First-principles data

Hf3PtAl3Si2 (P-62m)
functional: MACE-MPA-0 (machine-learned potential)
bulk modulus B0: 156 GPa

TaCoCu4 (F-43m)
functional: PET-OMat-S (machine-learned potential)
softest optical mode frequency at q = 0 (negative if unstable): 78.45 cm⁻¹

BaMnN3 (Cmcm, #63)
functional: HISS+SOC
cell volume per atom: 14 Å³/atom

zinc-blende SiGe
functional: r²SCANh
cell volume per atom: 21 Å³/atom

ScBiSe3 (P2_1/m, #11)
functional: GLLB-SC
hole effective mass (harmonic mean over directions): 0.545 mₑ

CrNi5 (P-62m, #189)
functional: MACE-MPA-0 (machine-learned potential)
remark: without LO-TO splitting
highest optical phonon frequency at Γ: 280 cm⁻¹

c-zirconium(IV) nitride (I-43d, #220), +2% equibiaxial strain in (001)
functional: DFT-LDA
theoretical band-gap energy: 0.5 eV
measured: unstrained Zr3N4 (cubic Th3P4 type, I-43d): band gap = 1.6 eV (direct; spectroscopy combined with theory, soft X-ray spectroscopy)

Sn7Se5Te2 (R-3m, #166), +4.5% shear, axes [11-20] and [0001]
functional: GGA-PBEsol
strain energy per atom: 8.762 meV atom⁻¹
shear stress τ: 2.256 GPa

1T-TiTe2 (P-3m1), +1.5% uniaxial strain along [1-100]
functional: GW (G₀W₀@PBEsol)
near-Fermi-level density of states (DOS, window half-width ≈ 0.2 eV): 0.349 states/eV per atom
average band velocity magnitude at EF: 3.930 10⁵ m/s

Nb2W3 (R-3m, #166)
functional: r²SCAN+SOC
near-Fermi-level density of states (DOS, window half-width ≈ 0.2 eV): 0.481 states/eV per atom

Mg3Cu2In (P4/mmm), -0.75% biaxial strain in the (001) plane
functional: MS0
remark: doubtful: the k-mesh, or the interpolation on it, may be too coarse
strain energy per atom: 0.798 meV atom⁻¹
average of the two in-plane principal stresses (tension taken as positive): -0.795 GPa

Ta2TiSi3C6 (P3m1, #156)
functional: r²SCAN-L
cell volume per atom: 12 Å³/atom